Calculations on calcium silver silicide (Ca2AgSi) in R3m with r2SCAN+rVV10 yield a Pugh's ratio B/G of 1.80, a longitudinal elastic wave velocity (v_l) of 4.13 km/s, a transverse sound velocity of 2.33 km/s, a mean acoustic wave velocity of 2.60 km/s, a Debye characteristic temperature of 250 K and a minimum phonon thermal conductivity of 0.51 W/m·K.
Calculations on titanium niobium boride (Ti3Nb2B6) in Cmmm with r2SCAN meta-GGA (remark: metallic, and in good metals electrons carry most of the heat) yield a Pugh's ratio B/G of 1.16, a longitudinal elastic wave velocity (v_l) of 9.61 km/s, a transverse sound velocity of 6.08 km/s, a mean acoustic wave velocity of 6.69 km/s, a Debye characteristic temperature of 915 K and a minimum phonon thermal conductivity of 2.6 W/m·K.
Calculations on rubidium manganese vanadium oxide (RbMnVO4) in P6_3 with r2SCAN+U yield a Pugh's ratio B/G of 2.62, a longitudinal elastic wave velocity (v_l) of 3.82 km/s, a transverse sound velocity of 1.92 km/s, a mean acoustic wave velocity of 2.15 km/s, a Debye characteristic temperature of 246 K and a minimum phonon thermal conductivity of 0.63 W/m·K.
Calculations on Sc4Rh7Si6 in Im-3m with r2SCAN meta-GGA (remark: metallic, and in good metals electrons carry most of the heat) yield a Pugh's ratio B/G of 1.72, a longitudinal elastic wave velocity (v_l) of 6.65 km/s, a transverse sound velocity of 3.81 km/s, a mean acoustic wave velocity of 4.23 km/s, a Debye characteristic temperature of 510 K and a minimum phonon thermal conductivity of 1.3 W/m·K.
With r2SCAN meta-GGA, we obtain for intermetallic ZrV6Sn6 in P6/mmm (remark: metallic, and in good metals electrons carry most of the heat) a Pugh's ratio B/G of 1.28, a longitudinal elastic wave velocity (v_l) of 5.41 km/s, a transverse sound velocity of 3.34 km/s, a mean acoustic wave velocity of 3.69 km/s, a Debye characteristic temperature of 417 K and a minimum phonon thermal conductivity of 0.97 W/m·K.
With r2SCAN meta-GGA, we obtain for Ba9In4H in I4/m (remark: metallic, and in good metals electrons carry most of the heat) a Pugh's ratio B/G of 2.20, a longitudinal elastic wave velocity (v_l) of 2.52 km/s, a transverse sound velocity of 1.34 km/s, a mean acoustic wave velocity of 1.50 km/s, a Debye characteristic temperature of 128 K and a minimum phonon thermal conductivity of 0.24 W/m·K.
Calculations on BiGeO6Te in P-31c with r2SCAN meta-GGA yield a Pugh's ratio B/G of 2.43, a longitudinal elastic wave velocity (v_l) of 5.64 km/s, a transverse sound velocity of 2.91 km/s, a mean acoustic wave velocity of 3.26 km/s, a Debye characteristic temperature of 410 K and a minimum phonon thermal conductivity of 1.1 W/m·K.
With r2SCAN meta-GGA, we obtain for GeNiTe in Pmn2_1 (remark: metallic, and in good metals electrons carry most of the heat) a Pugh's ratio B/G of 1.88, a longitudinal elastic wave velocity (v_l) of 4.69 km/s, a transverse sound velocity of 2.61 km/s, a mean acoustic wave velocity of 2.91 km/s, a Debye characteristic temperature of 324 K and a minimum phonon thermal conductivity of 0.77 W/m·K.